DFT results

| Formula | Symmetry | Case | Functional | Remark | Result |
|---|---|---|---|---|---|
| uncovered (0001) face of ruthenium | - | band of the skeletal bend at C bonded to O and W (mixed with the skeletal bend at W bonded to four C and four Ru; the lower in wavenumber of 2 such; 2 modes per cell) at the reacting site after the step W(CO)5* → W(CO)4* + CO* (earlier: W(CO)6 dissociates at its bond to CO), 1.0 nm² supercell | r2SCAN+rVV10 | the product may have lower forms | share of the named motion in the band 36 % |
| NH2- and NH-covered beta-phase Si3N4(10-10) (4.5 and 4.5 per nm², respectively) | - | Al atom (bonded to 2 C and Cl, and to N of the surface) of intact adsorbed AlMe2Cl, surface concentration Γ = 0.76 nm⁻² | HSE06 ΔSCF on r2SCAN+rVV10 geometries | not checked against measurements | core-level Al 2p3/2 binding-energy shift (relative to Al bonded to 2 C and Cl in gaseous AlMe2Cl) -2.87 eV |
| amorphous Ga-Zn-O with Ga:Zn = 1:2 | - | O atom (bonded to 1 Ga and 3 Zn; 3.92 Å from the defect) at an O vacancy holding two H (charge 0; as two H on metals; the missing O was bonded to 2 Ga and 1 Zn; nearest metals Zn at 1.7 Å, Ga at 2.3 Å, Ga at 2.3 Å, Zn at 3.4 Å and Ga at 3.4 Å) | HSE06 on r2SCAN geometries | such values missed their lab check; a learned potential made the glass | quadrupole coupling C_Q of ¹⁷O -2.48 MHz |
| β-Ga2O3 | C2/m | Sn on Ga's site next to a vacancy of Ga, charge -1, spin 1/2, on the Ga site with 4 O at a mean 1.84 Å and the Ga site with 4 O at a mean 1.84 Å, about Cs symmetry, nucleus: Sn with 6 O at 2.02 to 2.06 Å, part of the defect, 3.71 Å from the atom with the most spin | DD-PBE0 on HSE06 geometries | this charge is never the stable one; the isotropic part lacks core polarization | isotropic ¹¹⁹Sn hyperfine coupling a 3.15 MHz; axial ¹¹⁹Sn hyperfine coupling b (A∥ = a + 2b) -0.58 MHz |
| Ge(111):H (1 H per top Ge) | - | etch step (*Ge)SiBr3 + HCl(g) → *GeH + SiBr3Cl(g) (HCl breaking the last Si-Ge back bond), 1.25 nm² supercell | transition-state theory on HSE06-D3(BJ)//r2SCAN+rVV10 | r2SCAN+rVV10 missed its lab check on barriers | log10 of the rate of crossing the barrier in s⁻¹ (from the gas at 1 Torr, per free site, 25 °C) -30.0; log10 of the rate of crossing the barrier in s⁻¹ (from the gas at 1 Torr, per free site, 250 °C) -15.9; log10 of the rate of crossing the barrier in s⁻¹ (from the gas at 1 Torr, per free site, 600 °C) -8.3; log10 of the rate constant of crossing the barrier in s⁻¹ (from the adsorbed state, 25 °C) -25.5; log10 of the rate constant of crossing the barrier in s⁻¹ (from the adsorbed state, 250 °C) -9.9; log10 of the rate constant of crossing the barrier in s⁻¹ (from the adsorbed state, 600 °C) -1.6 |
| 4H-carborundum | - | Gd_{C} defect, 4H, C(k) site, q = +2, 1 unpaired electron, off-center Gd, phonon-carrier scattering neglected, defect concentration 1×10²⁰ cm⁻³, T = 300 K, RTA | r2SCAN + T-matrix and Boltzmann transport | this method missed its lab check on dopants that give free carriers; the defect's scattering is probably a little low; leaves out scattering by the defect's spin or reorientation; may not be converged in the phonon mesh | phonon frequency (below which 50% of the heat is carried) 2.6 THz; phonon mean free path (below which 50% of the heat is carried) 340 nm |
| single Cl-for-O substitution in an amorphous oxide with cation composition In:Ga:Zn = 2:1:2 | - | O position, pre-defect bond distances (Å): 1.88 (Zn), 2.07 (Ga), 2.16 (In), 2.34 (In) | r2SCAN meta-GGA | a learned potential made the glass; not checked against measurements; one site in one model; includes a lasting rearrangement of the glass | Fermi level, counted upwards from the conduction band minimum, at which the ion takes two electrons and parts into a neutral O vacancy and a distant ion (charge +1) 0.99 eV |
| (101)-oriented α-cristobalite SiO2 with 4.9 single surface silanol groups per square nanometer | - | etch step (*CH2)SiF(CH3)2 + H2O(g) → *CH3 + SiF(CH3)2(OH)(g) (H2O breaking the last Si-C back bond), 1.63 nm² supercell | r2SCAN+rVV10 | - | highest occupied level of the slab (after the step, with any gaseous product gone, relative to vacuum) -7.97 eV; lowest unoccupied level of the slab (after the step, with any gaseous product gone, relative to vacuum) -1.39 eV; change in the cell's outward dipole (after the step, with any gaseous product gone, from the surface before the step) -0.18 e Å |
| Mo | Im-3m | ordered alloy with Pt on 1 of 16 Mo sites, neutral Mo15Pt cell of symmetry Pm-3m, in tension along [100], other stresses relaxed | RPBE | - | true tensile stress (at 12.5% tensile strain) 18.8 GPa; true tensile stress (at 15% tensile strain) 17.5 GPa |
| vacancy-compensated N-doped tetragonal Hf0.5Zr0.5O2 (P42/nmc), with N on 3.12% of anion sites and vacancies on 1.56% of O sites | - | epitaxially strained to the (111) plane of the polar phase at +2% biaxial strain, in its own lowest-energy orientation, single Hf16Zr16O61N2 SQS | r2SCAN+rVV10 | this method missed its lab check; the tetragonal cell is distorted, and is tetragonal only on average | energy relative to the polar Pca21 film 8.6 meV per formula unit |
| near-interface Si dangling bond (three N neighbours) with an extra Br, Si3N4 on polar-face GaN | - | 1.0 Å into amorphous Si3N4 from interface 2 (N face, (000-1), of GaN) | TASK | one site in one model; a lower structure may be missing; the defect moves or rebonds away from this site; the same calculation in HSE06 missed its lab check | transition level above valence band of GaN (+1/0) 1.27 eV |
| interstitial H near the interfaces of the HfO2/SiO2 stack on Si(110) | - | 3.4 Å into the Si from interface 1, the upper (110) face of Si against SiO2, bonded to 2 Si at charge +1, bonded to 1 Si at charge -1, Fermi level at the VBM of Si, against H2 molecules | r2SCAN meta-GGA | one site in one model; not checked against measurements | formation energy (charge +1) 0.95 eV; formation energy (charge 0) 1.52 eV |
| dimerized Si(100)-(2×1) with one NH2 at the same end of every dimer in the row and one H at the opposite end | - | etch step (*Si)2(*SiH)Si(NH2) + HF(g) + HF(g) → (*Si)2SiF(NH2) + *SiH2 + HF(g) (HF breaking the Si-Si dimer bond, with a second HF as the proton's relay), 1.18 nm² supercell | transition-state theory on rev-vdW-DF2//r2SCAN+rVV10 | r2SCAN+rVV10 missed its lab check on barriers; a higher saddle may lie on the way; the relay never takes the proton | log10 of the rate constant of crossing the barrier in s⁻¹ (from the adsorbed state, 25 °C) -14.8; log10 of the rate constant of crossing the barrier in s⁻¹ (from the adsorbed state, 250 °C) -2.1; log10 of the rate constant of crossing the barrier in s⁻¹ (from the adsorbed state, 600 °C) 4.7 |
| A-lanthanum(III) oxide | - | Ge_{La} defect, charge 0, spin 1/2, about C3v symmetry, nucleus: La with 7 O at 2.35 to 2.67 Å, 3.48 Å from the atom with the most spin, mean of 3 alike | DD-PBE0 on HSE06 geometries | this charge is never the stable one | net spin on the atom (in its Voronoi cell) 0.005 electrons |
| w-aluminium nitride | - | Mn_{Al} defect, charge +2, spin 1, about C3v symmetry, nucleus: N with 1 Mn at 1.81 Å and 3 Al at 1.97 to 1.98 Å, 1.81 Å from the atom with the most spin | DD-PBE0 on HSE06 geometries | - | isotropic ¹⁴N hyperfine coupling a -3.04 MHz; axial ¹⁴N hyperfine coupling b (A∥ = a + 2b) -2.57 MHz; quadrupole coupling eQVzz/h of ¹⁴N 2.05 MHz; net spin on the atom (in its Voronoi cell) -0.043 electrons |
| the second transition state in the aqueous cleavage of the Si-O bond of SiF3-OAl(OH)3⁻ (a cluster model of a silicate of Al) by HF with H3O⁺ | - | 3 further explicit waters, etchant at 1 mol/L, its parts already together, associative path; at this point: H transfer | B3LYP-D4/C-PCM | - | Si-O distance (bond to the leaving group) 1.684 Å; magnitude of the imaginary frequency 402 cm-1 |
| bond-breaking step RhCl(PF3)2* → Rh(PF3)2* + chlorine adatom on rhodium (111) with a preadsorbed CH3 density of 6.4 nm⁻² | - | 1.57 nm² surface supercell | harmonic transition-state theory on rev-vdW-DF2 | this method missed its lab check on clean surfaces' barriers; the saddle has no imaginary mode on a rigid slab; any barrier to entering the layer is left out; may be too fast, as any rise to the separated fragments isn't counted | log10 of the reaction probability per collision from the gas (300 °C, if the layer doesn't block it) 0.0 |
| interstitial O at the Σ7 (21-30) twin boundary in WC-type TaN | - | one solute atom per 0.90 nm² | GGA-PBEsol | not checked against measurements | segregation energy from an interstitial site in bulk TaN (negative if bound) (most stable site) -4.01 eV |
| amorphous In-Zn-O with In:Zn = 1:2 | - | Zn atom (bonded to 4 O; 2.73 Å from the defect) at an O vacancy (charge +2; the missing O was bonded to 2 In and 2 Zn; nearest metals In at 2.4 Å, Zn at 2.5 Å, Zn at 2.7 Å, In at 2.8 Å and Zn at 2.9 Å) | HSE06 on r2SCAN geometries | such values missed their lab check; a learned potential made the glass; includes a lasting rearrangement of the glass | quadrupole coupling C_Q of ⁶⁷Zn 25.3 MHz |
| O2(ads) on Ir(211) with an initial EtCp coverage of 1.6 per nm² | - | 1.82 nm² surface supercell | RPBE//rev-vdW-DF2 | the same calculation in rev-vdW-DF2 missed its lab check on clean surfaces; an adsorbed state may be short-lived; only a state on top of the layer, and a chemisorbed one may have been missed; it may split as it lands | adsorption energy (negative if bound) -0.02 eV |
| hydroxylated bixbyite Y2O3(111), with 3.1 bridging OH per nm², after adsorbing 2.1 HCl per nm² | - | removal of one surface atom as H2O(g), 1.94 nm² cell | rev-vdW-DF2//r2SCAN+rVV10 | not checked against measurements; a rebuilt layer, which a real surface needn't reach; an upper bound | removal energy (at the easiest site found, with any ligands taken from the surface) 1.96 eV |
| cubic rhodium monosilicide | P2_13, no. 198 | B20 structure, (001)[100] shear, other stresses relaxed | r2SCAN meta-GGA | - | strain normal to the plane (at 17.5% shear strain) 0.8 %; strain normal to the plane (at 18.4% shear strain) 0.8 %; strain normal to the plane (at 19.2% shear strain) 0.6 %; strain normal to the plane (at 21% shear strain) -1.8 % |
| Hf0.5Zr0.5O2 (polar orthorhombic, No. 29) doped with Al on 6.25% of cation sites and Cl on 3.12% of anion sites | - | cell relaxed to zero stress, single Hf15Zr15Al2O62Cl2 SQS, all units switched together through Pbcm, oxygen penetrating the cation planes | HSE06 on r2SCAN+rVV10 geometries | not checked against measurements | switching barrier 165.1 meV per formula unit |
| dissociation step [Au(C2H9N2)(OH)]⁺ = [Au(C2H8N2)(OH)] + H⁺ (aqueous) | - | ligand, in any protonation state: ethylenediamine | ωB97M-V/C-PCM//B3LYP-D4 with no outer waters and a literature proton hydration energy | the same calculation in ωB97M-V/SMD missed its lab check | pKa at 25 °C 3.4 |
| Al-As bond breaking by H3PO4(aq) in AlAs modeled as an AlCl2(H2O)-AsH2 cluster | - | plus 3 explicit H2O, etchant conc. 1 M, route beginning with attachment of the incoming group to the metal | ωB97M-V/SMD//B3LYP-D4 | this method missed its lab check; the metal has fewer neighbors than in many solids, so may react far more easily than its film; the metal may hold too few waters; ωB97M-V's barriers on metals are below measured ones | Gibbs energy barrier at 25 °C (largest rise from the reactants or any minimum reached first) 51.2 kJ/mol; log10 of the Eyring rate per bond in s⁻¹ (25 °C, 1 mol/L of etchant) 3.8 |
| freely suspended single-layer graphene | - | one impact of a neutral 25 eV Cl atom, normally incident, aimed 1.10 Å from one top-layer C atom and 1.11 Å from another, substrate temperature 0 K, depths relative to the highest substrate atom, negative above it | r2SCAN molecular dynamics | one trajectory, not a mean | distance from the projectile to its nearest atom (at 0.8 fs) 3.44 Å; distance from the projectile to its nearest atom (at 6 fs) 2.85 Å; distance from the projectile to its nearest atom (at 11.3 fs) 2.29 Å; distance from the projectile to its nearest atom (at 17.7 fs) 1.77 Å; distance from the projectile to its nearest atom (at 23.3 fs) 1.53 Å; distance from the projectile to its nearest atom (at 26.9 fs) 1.52 Å |
| amorphous Ga-Zn-O with Ga:Zn = 2:1 | - | Ga atom (bonded to 4 O; 3.06 Å from the defect) at interstitial H (charge -1; as a hydroxyl; nearest metals Zn at 2.2 Å, Zn at 2.5 Å, Ga at 2.5 Å, Ga at 2.7 Å and Ga at 2.7 Å) | r2SCAN meta-GGA | such values missed their lab check; a learned potential made the glass; the structure isn't a minimum in HSE06; metals trap two of the electrons; includes a lasting rearrangement of the glass | quadrupole coupling C_Q of ⁷¹Ga 15.7 MHz; field-gradient asymmetry η 0.49 |
| oxidation of the Ge–Ge bond in the germanium cluster model Ge(OH)2F–GeH3 by HO2⁻ in aqueous solution | - | 3 more waters included explicitly, 1 mol dm⁻³ etchant, oxidation proceeds stepwise | r2SCAN-D4/SMD//B3LYP-D4 | this method missed its lab check; the change with temperature is unreliable; ωB97M-V's barriers for Ge and SiGe are far above those from measured etch rates | log10 of the Eyring rate per bond in s⁻¹ (80 °C, 1 mol/L of etchant) 8.4 |
| cubic InAl3As4 | P-43m, no. 215 | P_{i} defect, ordered phase of the alloy | r2SCAN meta-GGA | - | distance from the P atom to its nearest neighbour, Al (charge +1) 2.25 Å; distance from the P atom to its nearest neighbour, Al (charge -1) 2.26 Å |
| amorphous In-Zn-O with In:Zn = 1:3 | - | O atom (bonded to 1 In and 3 Zn; to 1 In and 4 Zn without the defect; 2.57 Å from the defect) at an O vacancy (charge +2; the missing O was bonded to 1 In and 4 Zn; nearest metals Zn at 2.0 Å, Zn at 2.1 Å, Zn at 2.3 Å, In at 2.4 Å and Zn at 3.0 Å) | r2SCAN meta-GGA | not checked against measurements; a learned potential made the glass; includes a lasting rearrangement of the glass; without the cell's charged background, about 0.2 eV higher per unit of positive charge; with the core hole its sign may differ | initial-state O 1s binding-energy shift (relative to its element's mean in the defect-free film) 0.13 eV; initial-state O 1s binding-energy shift (relative to the same atom without the defect) 0.04 eV |
| isolated Ta adatom on Mg(0001) | - | - | transition-state theory on PBEsol with r2SCAN+rVV10's prefactor | the same calculation in r2SCAN+rVV10 missed its lab check on barriers; only a scale, as the barrier is under 3 kT | rate per path of hopping in the easiest direction (25 °C) 1.4e+11 s⁻¹; rate per path of hopping in the easiest direction (100 °C) 2.2e+11 s⁻¹; rate per path of hopping in the easiest direction (250 °C) 3.7e+11 s⁻¹; rate per path of hopping in the easiest direction (400 °C) 4.9e+11 s⁻¹ |
| gas-phase addition of HBr to RuOF4 to form Ru(OH)BrF4 | - | - | ωB97M-V//ωB97X-D3(BJ) | not checked against measurements; spin-contaminated; part of the path wasn't followed, so the barrier may be higher; a far lower saddle may exist | activation enthalpy at 298 K (from separated reactants, triplet path) 120.3 kJ/mol |